[rev-vdW-DF2] Ti(CH3CH(CH3)OH)N adsorbed on N/Ti-terminated TiN(100): minimum bond length from adsorbed-species titanium to surface nitrogen = 1.95 Å, nearest-neighbor distance from adsorbate Ti to surface Ti = 2.75 Å, minimum bond length from adsorbed-species nitrogen to surface titanium = 1.90 Å, d_max(C-C) within the adsorbate = 1.52 Å, Ti-O bond length of the adsorbed species = 2.14 Å, C-O bond length of the adsorbed species = 1.48 Å